HISS gives interstitial Ti near the interface of SiO2 on Si(001) (model 2) (1.0 Å into the Si from interface 1, bonded to 3 O + 1 Si at charge +2, bonded to 3 O + 1 Si at charge -1) (remark: one site in one model; a metastable level in HSE06) a Fermi energy relative to the Si VBM at which charge states 0 and -1 are equally stable of 0.57 eV.